## oxygen–strontium neutral-atom pair in isolation, lowest state found, head-on (180° c.m. scattering), c.m. energies
scalar-relativistic ωB97M-V results
remark: not checked against measurements
distance of closest approach at 1 eV: 1.434 angstrom
distance of closest approach at 3 eV: 1.375 angstrom
distance of closest approach at 10 eV: 1.241 angstrom
distance of closest approach at 30 eV: 1.061 angstrom
distance of closest approach at 100 eV: 0.846 angstrom
distance of closest approach at 300 eV: 0.643 angstrom

## an isolated pair of neutral He and Nb atoms, lowest electronic state found, head-on collision, by centre-of-mass energy
scalar-relativistic r²SCAN results
remark: not checked against measurements
distance of closest approach at 1 eV: 1.602 angstrom
distance of closest approach at 3 eV: 1.400 angstrom
distance of closest approach at 10 eV: 1.154 angstrom
distance of closest approach at 30 eV: 0.906 angstrom
distance of closest approach at 100 eV: 0.641 angstrom
distance of closest approach at 300 eV: 0.4423 angstrom